Calculated properties

Ni2Ge in P-62m, Zn substituting for Ge (site 1 of 2), 1 in 9; SCAN+rVV10 (remark: doubtful: it includes the strain energy of another functional's geometry); substitution energy: 1.21 eV
Ga₄CoCa in Cmcm; HSE06; DOS within ~0.4 eV of EF: 0.375 states/eV per atom